Formula & Symmetry & Theory & Density of states N(E) averaged over approximately E$_{F}$ ± 0.2 eV [states/eV per atom] \\
\hline
Ti$_{3}$Ga & #223 & r²SCAN & 1.164 \\